r²SCAN+U, with HSE06's ε∞ gives CuAs2O6 [#12] a highest phonon frequency at Γ with the non-analytical term correction of 783 cm-1 and a birefringence Δn at zero frequency of 0.377.